{"formula": "BaO2", "sg": "C2/c", "case": "holes", "xc": "HSE06 with spin–orbit coupling", "S at carrier concentration 1e+18 cm⁻³ and T = 300 K [uV/K]": 752, "S at carrier concentration 1e+19 cm⁻³ and T = 300 K [uV/K]": 554, "S at carrier concentration 1e+20 cm⁻³ and T = 300 K [uV/K]": 357, "S at carrier concentration 1e+21 cm⁻³ and T = 300 K [uV/K]": 171}
{"formula": "LaAuO", "sg": "P4/nmm", "case": "electrons", "xc": "r²SCAN with spin–orbit coupling", "remark": "The undoped crystal's own electrons and holes change the coefficient by 10 μV/K or more up to 10¹⁹ per cm³ at 600 K and up to 10¹⁹ at 900 K, and the second set's often at heavier doping and lower temperature too. Those values hang on the gap, and on giving electrons and holes the same relaxation time. r2SCAN usually makes a gap too narrow. HSE06 gives these bands a gap of 0.34 eV", "S at carrier concentration 1e+18 cm⁻³ and T = 300 K [uV/K]": -540, "S at carrier concentration 1e+19 cm⁻³ and T = 300 K [uV/K]": -341, "S at carrier concentration 1e+20 cm⁻³ and T = 300 K [uV/K]": -143, "S at carrier concentration 1e+21 cm⁻³ and T = 300 K [uV/K]": -18}
{"formula": "SrCa3Hf4O12", "sg": "Pm", "case": "CB electrons", "xc": "r²SCAN with spin–orbit coupling", "S at carrier concentration 1e+18 cm⁻³ and T = 300 K [uV/K]": -489, "S at carrier concentration 1e+19 cm⁻³ and T = 300 K [uV/K]": -296, "S at carrier concentration 1e+20 cm⁻³ and T = 300 K [uV/K]": -136, "S at carrier concentration 1e+21 cm⁻³ and T = 300 K [uV/K]": -55}
{"formula": "AgC5O3NH4S", "sg": "C2", "case": "electrons", "xc": "r²SCAN with spin–orbit coupling", "S at carrier concentration 1e+18 cm⁻³ and T = 300 K [uV/K]": -726, "S at carrier concentration 1e+19 cm⁻³ and T = 300 K [uV/K]": -527, "S at carrier concentration 1e+20 cm⁻³ and T = 300 K [uV/K]": -328, "S at carrier concentration 1e+21 cm⁻³ and T = 300 K [uV/K]": -130}